Calculated properties

Q: What does DFT (LDA) give for CsRbBr2 (P4/mmm)?
A: The mixing enthalpy with respect to Fm-3m RbBr and Fm-3m CsBr is 12.47 meV per atom.